Crystal  System  Method  Remark  Result
tetragonal (P42/nmc) HfO2 with Mg on 3.12% of the cation sites and compensating vacancies on 1.56% of the O sites  clamped to the polar phase's (111) plane at +1% biaxial strain, in its own lowest orientation, one quasi-random Hf31MgO63 cell  r²SCAN+rVV10  the tetragonal cell is distorted, and is tetragonal only on average  mean Born effective charge of Mg 2.30 e; mean Born effective charge of Hf 5.17 e; mean Born effective charge of O -2.58 e
magnesium-doped Hf0.5Zr0.5O2 in the polar Pca2_1 phase, Mg on 3.12% of cation sites with compensating V_O on 1.56% of O sites  (111) film at -3% biaxial strain, one quasi-random Zr16Hf15MgO63 cell  r²SCAN+rVV10  -  mean Born effective charge of Mg 2.25 e; mean Born effective charge of Hf 5.21 e; mean Born effective charge of Zr 5.31 e; mean Born effective charge of O -2.62 e